Q: What does r2SCAN+rVV10 give for PdSe [R-3m] (on the lattice of PtSe)?
A: The elastic constant C13 is 38.29 GPa, the elastic constant C33 is 59.00 GPa, the elastic constant C44 is 16.32 GPa and the Poisson's ratio (Voigt–Reuss–Hill average) is 0.364.

Task: estimate the r2SCAN result for NbAu [P4/mmm].
Answer: elastic constant C13 168.8 GPa, elastic constant C33 272.2 GPa, elastic constant C44 116.5 GPa, Poisson's ratio (Voigt–Reuss–Hill average) 0.339, polycrystalline longitudinal sound velocity 4.528 km s⁻¹ and polycrystalline shear wave velocity 2.233 km s⁻¹

Q: What does r2SCAN give for Li3VS3Te [R3m]?
A: The elastic constant C13 is 8.98 GPa, the elastic constant C33 is 13.77 GPa, the elastic constant C44 is 9.26 GPa, the Poisson's ratio (Voigt–Reuss–Hill average) is 0.286, the polycrystalline longitudinal sound velocity is 2.967 km s⁻¹ and the polycrystalline shear wave velocity is 1.623 km s⁻¹.

Q: What does PBEsol give for U2Ta [P6/mmm]?
A: The elastic constant C13 is 65.68 GPa, the elastic constant C33 is 375.4 GPa, the elastic constant C44 is 126.7 GPa, the Poisson's ratio (Voigt–Reuss–Hill average) is 0.197, the polycrystalline longitudinal sound velocity is 4.201 km s⁻¹ and the polycrystalline shear wave velocity is 2.581 km s⁻¹.

Q: What does PBEsol give for MgCd3SeTe3 [P3m1]?
A: The elastic constant C13 is 29.69 GPa, the elastic constant C33 is 68.85 GPa, the elastic constant C44 is 10.91 GPa, the median energy of optical transitions is 4.237 eV, the Poisson's ratio (Voigt–Reuss–Hill average) is 0.360 and the polycrystalline longitudinal sound velocity is 3.360 km s⁻¹.

Task: estimate the r2SCAN result for BaSrSTe [R3m].
Answer: elastic constant C13 27.35 GPa, elastic constant C33 63.70 GPa, elastic constant C44 31.14 GPa, Poisson's ratio (Voigt–Reuss–Hill average) 0.248, polycrystalline longitudinal sound velocity 3.944 km s⁻¹ and polycrystalline shear wave velocity 2.282 km s⁻¹

Q: What does r2SCAN give for Sc3PtMn2 [P4/mmm]?
A: The elastic constant C13 is 59.08 GPa, the elastic constant C33 is 106.5 GPa, the elastic constant C44 is 48.76 GPa, the maximum spin magnetic moment on a single atom is 3.923 Bohr magnetons, the Poisson's ratio (Voigt–Reuss–Hill average) is 0.290 and the polycrystalline longitudinal sound velocity is 4.503 km s⁻¹.

Q: What does r2SCAN give for Li2Lu2Pd2SiGe [R3m]?
A: The elastic constant C13 is 59.60 GPa, the elastic constant C33 is 196.1 GPa, the elastic constant C44 is 40.20 GPa, the Poisson's ratio (Voigt–Reuss–Hill average) is 0.306, the polycrystalline longitudinal sound velocity is 4.370 km s⁻¹ and the polycrystalline shear wave velocity is 2.309 km s⁻¹.

Q: What does r2SCAN give for LaMnTiPb2 [I-4m2] (remark: not the ground state; doubtful)?
A: The elastic constant C13 is 50.95 GPa, the elastic constant C33 is 97.57 GPa, the elastic constant C44 is 9.68 GPa, the maximum spin magnetic moment on a single atom is 4.089 Bohr magnetons, the atomic orbital magnetic moment (most magnetic element) is 0.024 Bohr magnetons and the Poisson's ratio (Voigt–Reuss–Hill average) is 0.379.

Task: estimate the r2SCAN result for LaTlSe2 [R-3m].
Answer: elastic constant C13 26.68 GPa, elastic constant C33 55.50 GPa, elastic constant C44 22.86 GPa, Poisson's ratio (Voigt–Reuss–Hill average) 0.275, polycrystalline longitudinal sound velocity 3.207 km s⁻¹ and polycrystalline shear wave velocity 1.787 km s⁻¹

Q: What does PBEsol give for Y2Mn3OsSi4 [P-4m2]?
A: The elastic constant C13 is 102.2 GPa, the elastic constant C33 is 256.1 GPa, the elastic constant C44 is 99.27 GPa, the maximum spin magnetic moment on a single atom is 2.380 Bohr magnetons, the Poisson's ratio (Voigt–Reuss–Hill average) is 0.268 and the polycrystalline longitudinal sound velocity is 6.210 km s⁻¹.

Task: estimate the PBEsol result for MgCd3S2Se2 [R3m].
Answer: elastic constant C13 39.08 GPa, elastic constant C33 87.79 GPa, elastic constant C44 13.91 GPa, Poisson's ratio (Voigt–Reuss–Hill average) 0.366, polycrystalline longitudinal sound velocity 4.056 km s⁻¹ and polycrystalline shear wave velocity 1.866 km s⁻¹